DFT results

Crystal	Symmetry	Case	Functional	Surface formation energy [J/m²]
AgBi3S5	C2/m	(110) surface	r2SCAN+rVV10	0.54